Computed values

crystal	space group	functional	average volume per atom [Å^3/atom]
AgAl3As2Se2	P-4m2	DFT (r2SCAN)	24
orthorhombic Y3Ni4P4	Immm	DFT (r2SCAN)	15